Calculations on a free-standing wurtzite (P6_3mc) AlN(0001) slab with 6 cation layers (adsorption of NH$_2$⁻ at the positive polar face and H⁺ at the opposite face, each at an areal density of 2 per 33 Å², 2×2 cell) with r2SCAN+rVV10 (remark: not checked against measurements) yield an avg. N bond length (N CN = 4, positive polar face) of 1.90 Å, an average Bader charge of N_4c on the P+ surface of -2.41 e, an avg. NH$_2$–cation bond length (NH$_2$ bound to 1 cation, positive polar face) of 1.84 Å, an average net Bader charge of 1-fold cation-coordinated NH$_2$ at the positive polar surface of -0.82 e, a mean metal–NH$_2$ distance for NH$_2$ bonded to 2 metal atoms at the positive polar face of 2.04 Å and an average Bader charge of NH$_2$ coordinated to 2 cations on the positively polarized surface of -0.85 e.

Calculations on fcc Ir(111) surface covered by a thin Al$_2$O$_3$ layer quenched from the melt (overlayer of 49 atoms/nm², configurational average (n = 2), 102 Å² surface supercell) with LAK + Boltzmann transport (remark: the same calculation in r2SCAN missed its lab check; a learned potential made the layer) yield a non-specularity 1 − p of electron scattering (0 if specular) of 0.794 and a dρ/d(1/t) per surface in the thick-film limit of 4.70 μΩ cm nm.

With r2SCAN+rVV10//rev-vdW-DF2, we obtain for the reaction H2O* + Cl* → HCl* + OH* on Al/Ni-terminated NiAl(110) (remark: not checked against measurements) a surface reaction energy ΔE, each adsorbate in its own cell of 0.79 eV.

With ωB97M-V without VV10//ωB97X-D3(BJ), we obtain for gaseous InH3(CO) (name: carbonyltrihydridoindium) a dipole moment of 1.57 D.

Calculations on an ordered monolayer of the alkyne C10H18 (R-C≡CH → RCC* + ½ H2, R = octyl) on clean Co(0001) (4.76 molecules/nm², 1 per cell) with optB88-vdW on rev-vdW-DF2 geometries (remark: not checked against measurements; uncertain by about 0.2 μB) yield an adsorption-induced change in the spin magnetic moment of the ferromagnetic slab of -1.6 μB per molecule.

With r²SCAN, we obtain for polar orthorhombic (Pca21) Hf$_{0.5}$Zr$_{0.5}$O$_2$ with Sc on 6.25% of the cation sites and compensating vacancies on 1.56% of the O sites ((001) film, +2% biaxial strain, Hf$_{15}$Zr$_{15}$Sc$_2$O$_{63}$ SQS cell, homogeneous polarization switching via the tetragonal phase) (remark: not checked against measurements; the tetragonal structure is distorted) an energy of the switched state referenced to the as-built state, dopants staying on the same sites of 7.0 meV per formula unit and a half the switched polarization along c of 40.6 μC/cm2.

With r2SCAN on HSE06 geometries, we obtain for substitutional N in diamond-cubic germanium (space group Fd-3m) (at the measured lattice, charge 0, spin 1/2, about C3v symmetry, nucleus: Ge with 4 Ge at 2.44 to 2.49 Å, 2.49 Å from the atom with the most spin, mean of 6 alike) (remark: probably depends on the cell's size; sensitive to the k-mesh) a spin-up minus spin-down electron count in the atom's Voronoi cell of 0.018 electrons.

With r2SCAN+rVV10, we obtain for polar orthorhombic (Pca21) ZrO2 with Ti on 6.25% of the cation sites ((001) film at +2% biaxial strain, one quasi-random Zr30Ti2O64 cell, uniform polarization reversal with the polar and spacer layers swapping roles) (remark: not checked against measurements; the path passes a structure below both polar states; probably an upper bound) a transition-state energy for polarization switching, relative to the initial polar state of 6.7 meV per formula unit.

Calculations on the second intermediate in the aqueous cleavage of the Si-H bond of Si(SiH3)3-H (a cluster model of silicon) by OH⁻ with N(CH3)4⁺ (3 further explicit waters, etchant at 1 mol/L, its parts already together, associative path; at this point: with the bond broken and a new group on the center) with B3LYP-D4/C-PCM yield a Si–H distance to the leaving group of 3.861 Å, a silicon–oxygen distance in the new bond of 1.662 Å and a new bond–leaving group bond angle of 77 °.

Calculations on an In atom (bonded to 5 O; 3.69 Å from the defect) at interstitial H (charge +1; as a hydroxyl; nearest metals Ga at 2.3 Å, Zn at 2.6 Å, Ga at 2.9 Å, In at 3.1 Å and Ga at 3.2 Å) in amorphous multicomponent oxide with In, Ga and Zn cations in a mole ratio of 2:2:1 with LAK on r2SCAN geometries (remark: such values missed their lab check, which had only other elements; a learned potential made the glass; includes a lasting rearrangement of the glass) yield a ¹¹⁵In nuclear quadrupole coupling constant (C_Q) of 245 MHz.

With ωB97M-V without VV10//ωB97X-D3(BJ), we obtain for gaseous As(O)H2 (name: dihydridooxoarsenic) a dipole moment of 3.05 D.

With HSE06, we obtain for Al on Zn's site next to Li on Zn's site in InGaZnO4 (space group P2/m) (with its cations ordered, in its lowest form at each charge) (remark: the supercell may bias an open shell's anisotropy; not checked against measurements) a dΔE_f/dε for (001) in-plane biaxial strain (positive in tension), q = +1, ε$_F$ = 0 at the VBM of 137 meV/% and a slope of defect formation energy vs. tensile strain, uniaxial stress along [100], charge +1, Fermi level at the valence band edge of 31 meV/%.

With optB88-vdW//rev-vdW-DF2, we obtain for the reaction Si3H8* → SiH3SiH2SiH2* + H* on Ni-terminated δ-Ni2Si(100) (axes b < a < c) (remark: not checked against measurements; an adsorbate has partly split) a surface reaction energy ΔE, each adsorbate in its own cell of -0.48 eV.

Calculations on the reaction HF(g) → HF(surface, split or whole) on hydroxylated monoclinic HfO2(-111), with 2.3 terminal OH and 2.3 bridging OH per nm², after adsorbing 3.1 HF per nm² (1.31 nm² cell) with (RPA+rSE)@PBEsol//r2SCAN+rVV10 (remark: not checked against measurements; rSE may overbind here) yield an average reaction energy from zero to this coverage of -1.81 eV.

With ωB97M-V//r2SCAN+rVV10, we obtain for NO adsorbed on amorphous SiO2 with 4.1 Si-CH3 per nm² (coverage 0.69 per nm², reacted: CH3NO (with CH3 from the surface, on Si)) (remark: not checked against measurements; one small patch, and a learned potential made the glass; other products may be lower) an E$_{ads}$ for reactive adsorption from the gas phase (negative if exothermic) of -0.74 eV.

Calculations on the H-vacancy pair ($\mathrm{H_{i}}$–$\mathrm{V_{Mg}}$) in magnesia (MgO) (space group Fm-3m) (charge 0, spin 1/2, about C4v symmetry, nucleus: Mg with 6 O at 2.01 to 2.23 Å, 2.23 Å from the atom with the most spin) with PBEsol on HSE06 geometries (remark: HSE06, which gave the structure, may spread the hole too far) yield a ²⁵Mg nuclear quadrupole coupling constant of 2.85 MHz and a spin-up minus spin-down electron count in the atom's Voronoi cell of 0.005 electrons.

Calculations on one Ar atom on free-standing graphene with a divacancy whose 4 rim atoms are replaced by O with rev-vdW-DF2 on r2SCAN+rVV10 geometries (remark: r2SCAN+rVV10 missed its lab check on the few such cases measured) yield an energy of the physisorbed state relative to the separated adsorbate and surface of -0.111 eV.

Calculations on Al$_2$(NiPr$_2$)$_2$H$_4$(s) (molecular crystal in the C2/c structure, primitive cell of 2 formula units) with r2SCAN+rVV10//rev-vdW-DF2 (remark: the same calculation in rev-vdW-DF2 missed its lab check on differences between like compounds; melting and decomposition are ignored; a very soft mode may overstate the entropy and pressure) yield a decadic logarithm of the saturation pressure p$_{sat}$ in Pa at 25 °C of -4.5, a decadic logarithm of the saturation pressure p$_{sat}$ in Pa at 125 °C of 0.8, a decadic logarithm of the saturation pressure p$_{sat}$ in Pa at 175 °C of 2.5, a decadic logarithm of the saturation pressure p$_{sat}$ in Pa at 225 °C of 3.8 and a T$_{sub}$ at a vapor pressure of 1 Torr of 437 K.

With HSE06 ΔSCF on r2SCAN+rVV10 geometries, we obtain for a C atom (bonded to 3 H and N; one of 2 alike) of gaseous N,N'-diisopropyl-N'',N''-dimethylguanidine (Hguan) (free gas-phase molecule) a C 1s ionization potential (IP, relative to vacuum, aligned to one experimental line) of 291.01 eV and a ΔE$_B$(C 1s) relative to C bound to 4 H in CH$_4$(g) of 0.17 eV.

Calculations on an Al self-interstitial in alpha-aluminium oxide (charge -2, spin 1/2, about C3 symmetry, nucleus: Al with 6 O at 2.00 to 2.14 Å, 2.41 Å from the atom with the most spin) with DD-PBE0 on HSE06 geometries (remark: the state is in doubt) yield a quadrupole coupling constant C$_Q$(²⁷Al) of -14.1 MHz and a spin-up minus spin-down electron count in the atom's Voronoi cell of 0.013 electrons.

With r²SCAN, we obtain for the metal with the most spin at an O vacancy (charge +1) in amorphous multicomponent oxide with In, Ga and Zn cations in a mole ratio of 2:1:2 (remark: not checked against measurements; a learned potential made the glass; this method's Ga and In couplings were 30 to 70% too small in two measured radicals; the isotropic part lacks core polarization; such forms are almost never the stable ones; some sites may ionize in a larger cell; some sites aren't minima in HSE06) an isotropic ⁶⁹Ga hyperfine coupling (mean over 12 sites where that is Ga) of 1442 MHz, an isotropic ⁶⁹Ga hyperfine coupling (lowest of 12 sites where that is Ga) of 610 MHz, an isotropic ⁶⁹Ga hyperfine coupling (highest of 12 sites where that is Ga) of 2706 MHz and a scatter (1σ) of the isotropic ⁶⁹Ga hyperfine coupling (over 12 sites where that is Ga) of 717 MHz.

Calculations on an O atom (bonded to 2 In and 2 Zn; 3.79 Å from the defect) at interstitial H (charge +1; as a hydroxyl; nearest metals In at 2.5 Å, Zn at 2.5 Å, Zn at 2.5 Å, Ga at 2.9 Å and In at 3.2 Å) in amorphous In-Ga-Zn oxide (In:Ga:Zn = 1:1:2) with HSE06 on r2SCAN geometries (remark: such values missed their lab check; a learned potential made the glass) yield a ¹⁷O quadrupole coupling C_Q (eQV_zz/h) of 2.49 MHz.

Calculations on Si substituting for C in Ti$_2$AlC (space group P6$_3$/mmc) with RPBE on r2SCAN geometries (remark: not checked against measurements) yield a dissolution energy of Si with bulk Si and diamond as reference states of 3.45 eV.

With HSE06, we obtain for polar orthorhombic (Pca21) HfO$_2$ with Sm on 12.5% of the cation sites and compensating vacancies on 3.12% of the O sites (unstressed, one Hf$_{28}$Sm$_4$O$_{62}$ special quasi-random structure, single-domain, long axis labelled 1, positive 3 along the polarization relative to the fluorite parent phase) (remark: not checked against measurements) a 33 component of the piezoelectric strain tensor d of -1.1 pm/V, a 31 component of the piezoelectric strain tensor d of -1.1 pm/V, a 32 component of the piezoelectric strain tensor d of -2.0 pm/V, a 15 component of the piezoelectric strain tensor d of 0.4 pm/V, a 24 component of the piezoelectric strain tensor d of 7.0 pm/V and a d$_{33}$,f of a substrate-clamped film along the c axis of -2.05 pm/V.